compound, system, functional, remark, alloy formation energy referenced to the corresponding WMoTe₄ and WMoSe₄ sheets [meV atom⁻¹]
WMoTe₂Se₂, freestanding sheet, r²SCAN, -, -40.19
W₂Mo₂Te₃Se₅, freestanding sheet, PET-OMat-S (machine-learned potential), -, -28.93
W2Mo2TeSe7, sheet, GGA-PBE, doubtful: it includes the strain energy of another functional's geometry, -6.862